| crystal | space group | system | method | remark | result |
|---|---|---|---|---|---|
| rock salt strontium telluride | Fm-3m | - | PET-OMat-S+D3(BJ) (machine-learned potential) | - | mean atomic volume 36 Å^3/atom |
| L12 yttrium trialuminide | - | - | DFT-LDA | doubtful: it includes the strain energy of another functional's geometry | energy per atom referenced to the P63/mmc structure -3.49 meV atom⁻¹ |
| C5Ge3Si2 | R3m | - | HSE | - | computed bandgap energy 0.0 eV |
| barium hexafluorohafnate (BaHfF6) | R-3m | - | r²SCAN | without LO-TO splitting | highest phonon wavenumber at q = 0 (without LO–TO splitting) 608 1/cm |
| GePdSe4 | P2/m | - | r2SCAN+D3(BJ) | - | ΔHf -0.3 eV atom⁻¹ |
| As6Ga7N | R3 | - | GGA-PBEsol | - | mean atomic volume 21 Å^3/atom |
| potassium samarium selenide KSmSe2 | R-3m | 1.5 GPa | CHGNet 0.3.0 (machine-learned potential) | - | lowest Γ-point phonon frequency excluding acoustic modes (imaginary reported as negative) 76.75 1/cm |
| C2N2VW3 | R-3m | - | PBEsol+DMFT | - | largest local d moment surviving at long times in the paramagnet 1.086 μ_B; instantaneous d-shell moment (maximum over sites) 2.036 μ_B; mass enhancement m*/m 1.672 |